{"compound": "ZrTiS4", "space_group": "P2/m", "method": "r²SCAN+D3(BJ)", "mean electron mass [m_e]": 0.61}
{"compound": "RbCaSb", "system": "(100) film, about 11 Å thick, with Mg for the outermost Ca", "method": "vdW-DF3-opt2", "electron affinity [eV]": 3.04}